First-principles data

## FeAl6Ge2 (space group P-62m)
r2SCAN results
min. optical phonon freq. at Γ (imag. as negative): 87.74 cm^-1

## Ta2Ni3 (space group P4/nmm)
PBEsol results
min. optical phonon freq. at Γ (imag. as negative): 60.53 cm^-1

## NbTlLi2O4 (space group I-42m)
SevenNet-l3i5 (machine-learned potential) results
min. optical phonon freq. at Γ (imag. as negative): 78.44 cm^-1

## Ta5BSn3 (space group P63/mcm)
SevenNet-0 (machine-learned potential) results
min. optical phonon freq. at Γ (imag. as negative): 35.43 cm^-1

## Zn2BaSi (space group Pmmn)
PET-OMat-S (machine-learned potential) results
min. optical phonon freq. at Γ (imag. as negative): 73.43 cm^-1

## Ta2W2C3 (space group C2/m)
PBEsol results
min. optical phonon freq. at Γ (imag. as negative): 114.3 cm^-1

## Fe5W (space group P-62m)
PET-OMat-S (machine-learned potential) results
min. optical phonon freq. at Γ (imag. as negative): 129.3 cm^-1

## Ga2Rh2La (space group P4/nmm)
PBEsol results
min. optical phonon freq. at Γ (imag. as negative): 45.49 cm^-1

## AlGaCo2Mn2Ti2 (space group P-4m2)
PBEsol results
min. optical phonon freq. at Γ (imag. as negative): 158.4 cm^-1

## ZrAu6Al (space group P4/mmm)
PBEsol results
min. optical phonon freq. at Γ (imag. as negative): 21.78 cm^-1

## Au5Mn2Si (space group Pbam)
PET-OMat-S (machine-learned potential) results
min. optical phonon freq. at Γ (imag. as negative): 25.59 cm^-1

## Sn2NaYS4 (space group P2/m)
SevenNet-l3i5 (machine-learned potential) results
min. optical phonon freq. at Γ (imag. as negative): -49.26 cm^-1

## Al2PtEu (space group R-3m)
MACE-MPA-0 (machine-learned potential) results
min. optical phonon freq. at Γ (imag. as negative): 52.92 cm^-1

## MgNiGa (space group I4mm)
PBEsol results
min. optical phonon freq. at Γ (imag. as negative): 173.6 cm^-1

## BiScTe (space group P4/nmm)
PBEsol results
min. optical phonon freq. at Γ (imag. as negative): 39.75 cm^-1

## PdCo2Ti3Si3 (space group Cm)
PET-OMat-S (machine-learned potential) results
min. optical phonon freq. at Γ (imag. as negative): 94.53 cm^-1

## C4H3N3 (space group Pc), pressure: 3 GPa
r2SCAN+D3(BJ) results
min. optical phonon freq. at Γ (imag. as negative): 78.85 cm^-1

## Bi2GaIn (space group P3m1)
MACE-MPA-0 (machine-learned potential) results
min. optical phonon freq. at Γ (imag. as negative): 28.78 cm^-1

## C10H8BrSb3O2 (space group P21/m)
rVV10 results
min. optical phonon freq. at Γ (imag. as negative): -195.0 cm^-1

## WMnC2 (space group P63/mmc)
r2SCAN results
remark: doubtful: a missing or small moment may come from starting with too little spin, or none
min. optical phonon freq. at Γ (imag. as negative): 119.0 cm^-1

## MgSbS2I (space group C2/m)
PET-OMAD-S (machine-learned potential) results
min. optical phonon freq. at Γ (imag. as negative): 29.83 cm^-1

## AlScY2O6 (space group R-3), uniaxially strained by +0.8% along [0001]
SevenNet-l3i5 (machine-learned potential) results
min. optical phonon freq. at Γ (imag. as negative): 106.0 cm^-1

## SbBi3 (space group Im-3m)
PBEsol results
min. optical phonon freq. at Γ (imag. as negative): 15.80 cm^-1
reflectivity at 589 nm: 97.47 %
n(589 nm): 0.192
k at 589 nm: 5.379
n(193 nm): 1.229
k at 193 nm: 2.358

## Au2Sb3 (space group P63/mmc)
PET-OMat-S (machine-learned potential) results
min. optical phonon freq. at Γ (imag. as negative): 14.56 cm^-1